1. tetragonal FeSi₂ (P4₂/mnm): DFT-r2SCAN lowest optical phonon at the zone centre (negative if imaginary) 148.1 cm⁻¹
2. orthorhombic TiNb₃B₄ (Pmm2): DFT-PBEsol lowest optical phonon at the zone centre (negative if imaginary) 161.7 cm⁻¹, electron-phonon coupling constant λ 0.204, electrons' mean free path at 300 K 13.93 nm
3. ZnMnO3 (R-3): SevenNet-0 (machine-learned potential) lowest optical phonon at the zone centre (negative if imaginary) 108.3 cm⁻¹
4. orthorhombic Ta₂PtPd (Cmmm), biaxial ε_∥ = +1%, (001) plane: PET-OMat-S (machine-learned potential) lowest optical phonon at the zone centre (negative if imaginary) 61.84 cm⁻¹
5. cubic Pd₇Ni (Fm3̄m): DFT-PBEsol lowest optical phonon at the zone centre (negative if imaginary) 90.57 cm⁻¹
6. tetragonal WPd₃Cu₂ (P4/mmm): PET-OMAD-S (machine-learned potential) lowest optical phonon at the zone centre (negative if imaginary) 79.29 cm⁻¹
7. MgInGa4Se8 (F-43m): DFT-PBEsol lowest optical phonon at the zone centre (negative if imaginary) 44.60 cm⁻¹
8. rhombohedral YTi₂ (R3̄m): DFT-HSE06 lowest optical phonon at the zone centre (negative if imaginary) 97.81 cm⁻¹
9. WZ GaAs, +6.75% shear, axes [0001] and [112̄0]: PET-MAD-S 1.6 (machine-learned potential) lowest optical phonon at the zone centre (negative if imaginary) 63.61 cm⁻¹
10. tetragonal AuCu₂Sn (I4̄m2): DFT-PBEsol lowest optical phonon at the zone centre (negative if imaginary) 88.32 cm⁻¹, resistivity from phonons at 300 K (in the basal plane) 10.87 μΩ cm, resistivity from phonons at 300 K (along c) 14.03 μΩ cm, electron-phonon coupling constant λ 0.428, electrons' mean free path at 300 K 9.533 nm
11. tetragonal CaCuGa₆ (P4/mmm): MACE-MPA-0 (machine-learned potential) lowest optical phonon at the zone centre (negative if imaginary) 35.40 cm⁻¹
12. trigonal BaSm₂O₃ (P3̄m1), cell parameters taken from BaLa₂O₃: MACE-MPA-0 (machine-learned potential) lowest optical phonon at the zone centre (negative if imaginary) 53.48 cm⁻¹
13. tetragonal ordered In₀.₂Ga₀.₈Sb (I4̄m2): PET-OMat-S+D3(BJ) (machine-learned potential) lowest optical phonon at the zone centre (negative if imaginary) 35.77 cm⁻¹, mean lattice thermal conductivity at 300 K 10.37 W/(m K), lattice thermal conductivity across the c axis at 300 K 11.82 W/(m K), mean lattice thermal conductivity at 300 K with a single isotope of each element 10.48 W/(m K); vs measured: In0.2Ga0.8Sb (alloy, F-43m): thermal conductivity = 0.068 W/(cm K) (polycrystal, 300 K)
14. cubic MgIrCuAl (F4̄3m): MACE-MPA-0 (machine-learned potential) lowest optical phonon at the zone centre (negative if imaginary) 109.3 cm⁻¹
15. ZrTaNb4N6 (P-6m2): DFT-PBEsol lowest optical phonon at the zone centre (negative if imaginary) 79.91 cm⁻¹, resistivity from phonons at 300 K (in the basal plane) 21.09 μΩ cm, resistivity from phonons at 300 K (along c) 35.02 μΩ cm, electron-phonon coupling constant λ 0.259, electrons' mean free path at 300 K 10.47 nm
16. monoclinic CdZn₅SSe₅ (Cm), +1.2% shear, axes [001] and [010]: DFT-PBEsol lowest optical phonon at the zone centre (negative if imaginary) 38.01 cm⁻¹
17. In4AlSb4As (Imm2): SevenNet-l3i5 (machine-learned potential) lowest optical phonon at the zone centre (negative if imaginary) 29.17 cm⁻¹
18. In3Al2P2Sb3 (R3m), on the lattice of In3Al2As2Sb3: SevenNet-0+D3(BJ) (machine-learned potential) lowest optical phonon at the zone centre (negative if imaginary) 21.01 cm⁻¹
19. Ag3VTe4 (P-43m), +2% biaxial strain in the (110) plane: DFT-r2SCAN lowest optical phonon at the zone centre (negative if imaginary) 34.32 cm⁻¹
20. Ca4Mg2BiAsSb2 (Pm): DFT-PBEsol lowest optical phonon at the zone centre (negative if imaginary) 57.51 cm⁻¹
21. rhombohedral Au₂SnSb (R3̄m), biaxial ε_∥ = +0.75%, (112̄0) plane: DFT-PBEsol lowest optical phonon at the zone centre (negative if imaginary) 77.72 cm⁻¹
22. trigonal LiLuAg₂P₂ (P3̄m1): DFT-PBEsol lowest optical phonon at the zone centre (negative if imaginary) 65.90 cm⁻¹
23. monoclinic In₂Al₂N₃Sb (Pm), +3% biaxial strain in (100), no Poisson relaxation: DFT-PBEsol lowest optical phonon at the zone centre (negative if imaginary) 67.32 cm⁻¹
24. hexagonal-diamond Ge (P6₃/mmc), +1% [11̄00] uniaxial strain: DFT-PBEsol lowest optical phonon at the zone centre (negative if imaginary) 50.05 cm⁻¹